Calculated properties

Q: What does DFT (r2SCAN) give for calcium and silicon co-doped GaN, hexagonal BN-like polymorph with planarity enforced, 12.5% and 12.5% of cation sites respectively (stress-free, one quasi-random Ga36Ca6Si6N48 cell) (remark: not checked against measurements)?
A: The energy relative to the wurtzite phase is 422.1 meV per formula unit.

Task: estimate the ωB97M-V//ωB97X-D3(BJ) result for the gas-phase ion-pair formation e⁻ + BMe(OMe) → BMe⁺ + OCH3⁻ + e⁻ (remark: not checked against measurements).
Answer: thermochemical threshold energy at 0 K 11.87 eV

Task: estimate the DD-r²SCAN result for a vacant zirconium site in ordered Hf0.5Zr0.5O2 [Pc, No. 7] (net spin 0 μB at charge 0 and 1 μB at charge -1) (remark: the same atoms are lower as another defect; a lower electronic state was found; such values missed their lab check).
Answer: vertical emission energy if radiative (electron capture at charge 0) 0.30 eV

Task: estimate the HSE06 on r²SCAN geometries result for an O atom (bonded to 2 In and 2 Zn at 1.94 to 2.63 Å) in amorphous indium gallium zinc oxide with an atomic ratio of In:Ga:Zn = 3:1:2 (defect-free, quenched sample 4) (remark: such values missed their lab check; a learned potential made the glass).
Answer: quadrupole coupling C_Q of ¹⁷O -2.76 MHz